Al₃MgSiP₅ (C222); HSE06; computed band gap Eg 2.11 eV